DFT results

The (100) face of tetragonal Zr$_2$PtGe$_2$ [P4/mbm, No. 127] (d$_{slab}$ = 6.5 Å) was studied in PBEsol, where its computed VBM–CBM gap equals 0.20 eV.

Within PBEsol, rhombohedral SnSTe [R3m, No. 160] is found to have a D(E) averaged from about 0.4 eV below to about 0.4 eV above E$_F$ of 0.370 states/eV per atom.

Neutral Vac$_\text{Ag}$ in tetragonal Au$_5$Ag$_4$ [I4/mmm, No. 139] (27-atom simulation cell) was studied in LDA, where its D(E) averaged from about 0.4 eV below to about 0.4 eV above E$_F$ equals 0.259 states/eV per atom.

Within PBEsol, orthorhombic Nb$_6$WMo$_5$ [Immm, No. 71] is found to have an atomic volume of 16.3 A^3/atom.